* Au2IrMg3 in No. 123: DFT-r2SCAN V/N 16.5 Å^3/atom
* Ni4ZrTiHfSi4 in No. 44: r2SCAN+rVV10 V/N 13.5 Å^3/atom
* Cr3TiC2N2 in No. 12: DFT-PBEsol (remark: doubtful: it relaxed to a cell whose proportions differ from the given one's by over 8%) V/N 8.4 Å^3/atom
* Al2Zr6P in No. 189: DFT-HSE06 V/N 20.3 Å^3/atom